## FeAsTe (P2₁/c, no. 14), -3% strain along the [010] axis, no transverse cell relaxation
HSE results
computed smallest direct gap: 1.676 eV
energy relative to the unstrained cell: 14.84 meV/atom
uniaxial stress, positive in tension: -9.403 GPa

## IrKS₂ (P3̄m1, no. 164), at the lattice parameters of KIrSe₂
HSE results
computed smallest direct gap: 2.480 eV